Formula; Symmetry; Functional; Result
monoclinic AsBFeNa3O7; P2_1/m, no. 11; r²SCAN+U; "electrons per atom (filled shells, As 4p) 1.2; band centre from the valence band top (filled shells, As 4p) -5.61 eV; electrons per atom (filled shells, O 2p) 5.1; band centre from the valence band top (filled shells, O 2p) -2.99 eV"
tetragonal As2BaCoRh; I-4m2, no. 119; r2SCAN; "electrons per atom (filled shells, Ba 5p) 6.0; band centre from the Fermi level (filled shells, Ba 5p) -14.07 eV; electrons per atom (filled shells, Co 3d) 7.9; band centre from the Fermi level (filled shells, Co 3d) -2.24 eV; electrons per atom (filled shells, Rh 4d) 8.4; band centre from the Fermi level (filled shells, Rh 4d) -3.14 eV"
hexagonal P3Ti3V2; P6_3/mcm, no. 193; r2SCAN; "electrons per atom (filled shells, Ti 3d) 3.1; band centre from the Fermi level (filled shells, Ti 3d) -2.29 eV; electrons per atom (filled shells, V 3d) 4.1; band centre from the Fermi level (filled shells, V 3d) -2.36 eV; electrons per atom (filled shells, P 3p) 3.8; band centre from the Fermi level (filled shells, P 3p) -4.94 eV"
C3H2F3N; P212121; r²SCAN+rVV10; "electrons per atom (filled shells, C 2p) 2.2; band centre from the valence band top (filled shells, C 2p) -3.88 eV; electrons per atom (filled shells, H 1s) 0.6; band centre from the valence band top (filled shells, H 1s) -4.21 eV; electrons per atom (filled shells, N 2p) 3.4; band centre from the valence band top (filled shells, N 2p) -2.90 eV"
monoclinic I6In5Tl; C2/m, no. 12; r²SCAN+rVV10; "electrons per atom (filled shells, Tl 6s) 2.0; band centre from the valence band top (filled shells, Tl 6s) -5.14 eV; electrons per atom (filled shells, Tl 6p) 1.0; electrons per atom (filled shells, In 5s) 1.9; band centre from the valence band top (filled shells, In 5s) -3.41 eV; electrons per atom (filled shells, In 5p) 1.0"
Pd9InSn2; P4/mmm; r2SCAN; "electrons per atom (filled shells, Sn 5s) 1.4; band centre from the Fermi level (filled shells, Sn 5s) -7.50 eV; electrons per atom (filled shells, Sn 5p) 2.4; band centre from the Fermi level (filled shells, Sn 5p) -4.17 eV"
GaPO2S2; C2; r2SCAN; "electrons per atom (filled shells, O 2p) 4.9; band centre from the valence band top (filled shells, O 2p) -4.32 eV; electrons per atom (filled shells, S 3p) 4.5; band centre from the valence band top (filled shells, S 3p) -2.23 eV"
rhombohedral IrPt2Sc4; R-3m, no. 166; r2SCAN; "electrons per atom (filled shells, Sc 3d) 1.8; band centre from the Fermi level (filled shells, Sc 3d) -2.51 eV; electrons per atom (filled shells, Ir 5d) 8.1; band centre from the Fermi level (filled shells, Ir 5d) -2.85 eV; electrons per atom (filled shells, Pt 5d) 8.9; band centre from the Fermi level (filled shells, Pt 5d) -4.05 eV"
BiNi2InO6; R3; r²SCAN+U; "electrons per atom (filled shells, Bi 6s) 1.1; band centre from the valence band top (filled shells, Bi 6s) -9.22 eV; electrons per atom (filled shells, Bi 6p) 1.1; band centre from the valence band top (filled shells, Bi 6p) -4.49 eV; electrons per atom (filled shells, Ni 3d) 8.2; band centre from the valence band top (filled shells, Ni 3d) -2.43 eV"
Mn6Si5; Ibam; r2SCAN; "electrons per atom (filled shells, Mn 3d) 5.9; band centre from the Fermi level (filled shells, Mn 3d) -2.53 eV; electrons per atom (filled shells, Si 3p) 3.0; band centre from the Fermi level (filled shells, Si 3p) -4.55 eV"
cubic ordered V3Sn0.5Si0.5; Pm-3, no. 200; r2SCAN; "electrons per atom (filled shells, Si 3p) 3.2; band centre from the Fermi level (filled shells, Si 3p) -3.45 eV"
triclinic Cu3H2Mo2O10; P-1, no. 2; r²SCAN+U; "electrons per atom (filled shells, Cu 3d) 9.1; band centre from the valence band top (filled shells, Cu 3d) -3.03 eV; electrons per atom (filled shells, Mo 4d) 3.4; band centre from the valence band top (filled shells, Mo 4d) -3.92 eV; electrons per atom (filled shells, O 2p) 4.9; band centre from the valence band top (filled shells, O 2p) -2.65 eV"
tetragonal Ga2In2La; I4/mmm, no. 139; r2SCAN; "electrons per atom (filled shells, La 5d) 2.1; band centre from the Fermi level (filled shells, La 5d) -2.25 eV; electrons per atom (filled shells, La 4f) 0.2; band centre from the Fermi level (filled shells, La 4f) -1.18 eV; electrons per atom (filled shells, In 5s) 1.0; band centre from the Fermi level (filled shells, In 5s) -6.10 eV"
orthorhombic Al3La2Pd5; Ibam, no. 72; r2SCAN; "electrons per atom (filled shells, La 5d) 2.0; band centre from the Fermi level (filled shells, La 5d) -2.55 eV; electrons per atom (filled shells, La 4f) 0.2; band centre from the Fermi level (filled shells, La 4f) -2.07 eV; electrons per atom (filled shells, Pd 4d) 9.3; band centre from the Fermi level (filled shells, Pd 4d) -3.41 eV"
Nb2MoCr; Imma; r2SCAN; "electrons per atom (filled shells, Nb 4d) 4.2; band centre from the Fermi level (filled shells, Nb 4d) -2.15 eV; electrons per atom (filled shells, Mo 4d) 5.3; band centre from the Fermi level (filled shells, Mo 4d) -2.21 eV; electrons per atom (filled shells, Cr 3d) 5.1; band centre from the Fermi level (filled shells, Cr 3d) -1.49 eV"
triclinic CaCl8Li2Th; P-1, no. 2; r²SCAN+rVV10; "electrons per atom (filled shells, Th 6d) 2.0; electrons per atom (filled shells, Th 5f) 0.6; band centre from the valence band top (filled shells, Th 5f) -1.12 eV; electrons per atom (filled shells, Cl 3p) 5.6; band centre from the valence band top (filled shells, Cl 3p) -1.28 eV"